DFT results

At the r2SCAN0 level, Hf2ZrO6 (space group I4_1/amd) shows a calculated E_gap of 6.99 eV.
At the DFT (r2SCAN) level, RbBaSnNbO6 (space group P6_3mc) shows a K0 of 110 GPa.